| Compound | Space group | Case | Method | Result |
|---|---|---|---|---|
| Zn₃BN₃ | P6₃/mmc | - | DFT-r2SCAN | V/N 11.6 A^3/atom |
| Sc₁₅Ru₈Pt₈Si | F4̄3m | - | DFT-r2SCAN | shear modulus 64 GPa; tensile modulus 169 GPa |
| Cd₂Cr₃IrSe₈ | P4₃32 | (100) surface | DFT-r2SCAN | molecular H₂ adsorption energy (DFT, r2SCAN) -0.16 eV |
| PaPdGa4Sn | Pmm2 | - | DFT-r2SCAN | E_form -0.39 eV/atom |
| Ir₁₀Be₃Ga₇ | P4mm | - | DFT-r2SCAN | E_form -0.51 eV/atom |
| Ba₄Zn₄Ge₁₉ | I4̄3m | - | DFT-r2SCAN | V/N 22.8 A^3/atom |
| Cs2MgSnSe4 | I-42m | - | DFT-HSE06 | calculated energy band gap 2.89 eV |
| RbTiVS₄ | Cm | (010) surface | DFT-r2SCAN | molecular NH₃ adsorption energy (DFT, r2SCAN) -1.01 eV |
| Li₇Co₈GaC₃₂O₃₂ | R3m | - | DFT-r2SCAN | density ρ 1.78 g/cm^3; cohesive energy (E_coh) 5.63 eV/atom |
| KFeSi₄O₁₀ | P2₁2₁2 | element: Li | r2SCAN+U | calculated band gap after filling with lithium 3.54 eV |
| La₂Tm₃Ru₂ | P1̄ | (21̄0) surface | DFT-PBEsol | electron work function 3.03 eV |
| Sr3Ag2Ga9 | Immm | - | DFT-r2SCAN | total magnetic moment per atom 0.00 μB per atom |